Calculated properties

InP, P_In–Si_In complex, charge +2, spin 1/2, about Cs symmetry, nucleus: In with 4 P at 2.54 to 2.62 Å, 2.62 Å from the atom with the most spin, mean of 2 alike by PBEsol on HSE06 geometries (remark: the isotropic part lacks core polarization) -> Fermi contact hyperfine parameter a of ¹¹⁵In -30.4 MHz, axial component of the ¹¹⁵In hyperfine tensor, (A∥ − a_iso)/2 1.41 MHz
cubic In2O3, C_O, charge +3, spin 1/2, about C1 symmetry, nucleus: In with 5 O at 2.11 to 2.18 Å, 3.32 Å from the atom with the most spin by PBEsol on HSE06 geometries (remark: this charge is never the stable one; the isotropic part lacks core polarization) -> Fermi contact hyperfine parameter a of ¹¹⁵In 807 MHz, axial component of the ¹¹⁵In hyperfine tensor, (A∥ − a_iso)/2 20.9 MHz
InGaZnO4 (space group P2/m), Hf on In's site next to Zn on Ga's site, Ga and Zn ordered in rows, charge +1, spin 1/2, on the In site with 6 O at a mean 2.19 Å, about Cs symmetry, nucleus: In with 6 O at 2.15 to 2.25 Å, 3.14 Å from the atom with the most spin by DD-PBE0 on HSE06 geometries (remark: the isotropic part lacks core polarization) -> Fermi contact hyperfine parameter a of ¹¹⁵In -12.5 MHz, axial component of the ¹¹⁵In hyperfine tensor, (A∥ − a_iso)/2 -0.43 MHz